Crystal  Space group  System  Functional  Result
ZnGe$_2$I$_6$  #8  -  DFT-r2SCAN  E$_{form}$ -0.4 eV/atom
CaCdIn$_4$Se$_4$S$_4$  #216  -  r2SCAN+rVV10  ΔE vs. competing phases 99 meV atom⁻¹
KTl3Cr2V2F12  P-4m2  (112) surface  DFT-r2SCAN  surface energy γ 0.5 J/m^2
Zn8P2SeS3Br2  P-4  start: r²SCAN  GW (G₀W₀@r2SCAN)  calculated VBM–CBM gap 3.1 eV